Calculated properties

- tetragonal Zn$_2$GaPN$_4$ in I$\bar{4}$: r2SCAN cell volume per atom 10.6 A^3/atom
- Ag2MgSnS4 in I-4, N on S's site: r²SCAN with HSE06 band edges emission FWHM at room temperature for electron capture in charge state 0 0.27 eV
- tetragonal BaGaAlTe$_4$ in P4/nbm, substitutional vanadium impurity at the Ga site, under the most favorable growth conditions for the defect: r²SCAN+rVV10 with HSE06 band edges defect formation energy with E$_F$ halfway between the VBM and CBM 0.74 eV
- cubic ordered ZnSe$_{0.75}$S$_{0.25}$ in P$\bar{4}$3m: r²SCAN with HSE06 band edges p-type limit of E$_F$ − E$_V$ -0.43 eV, E$_C$ − E$_F$ at the n-type dopability limit -0.10 eV